## WSbO5 [Pc]
r2SCAN+rVV10 results
mass density: 7.31 g/cc
E_compound − E_competing phases: 22 meV/atom
E_coh: 5.62 eV/atom

## Mo2MnIr9 [P63/mmc]
r2SCAN+rVV10 results
E_f: -0.31 eV/atom

## CoSn2O6 [P42/mnm]
r2SCAN+U+rVV10 results
magnetic moment per atom: 0.00 Bohr magnetons per atom

## Zn2O [Cmc21]
r²SCAN results
average volume per atom: 12.9 Å³ per atom

## Ta6IrAu [Pm-3]
r²SCAN results
computed band gap Eg: 0.00 eV

## NiHf2GeTe5 [Pm]
r2SCAN+rVV10 results
E_f: -0.67 eV/atom

## Sr2Ga3Si4 [C2/m]
r²SCAN results
average volume per atom: 23.5 Å³ per atom

## Nb2Mn3Be [R-3m]
GGA-PBEsol results
incompressibility: 240 GPa

## Bi2Ga4O9 [Pbam]
G₀W₀@r2SCAN, before the exciton results
computed fundamental gap from G0W0 without electron–hole interaction: 4.88 eV

## TaV2Al [P4/mmm]
r²SCAN results
E_f: -0.22 eV/atom

## Fe3CoBe16Si4 [P-43m]
r²SCAN results
average volume per atom: 8.2 Å³ per atom

## (100) aluminum antimonate surface [Cmmm]
r²SCAN results
IP: 8.06 eV